With r2SCAN, we obtain for BaIrAl [P4/nmm] (without spin polarization) an atomic volume of 26.1 A^3/atom.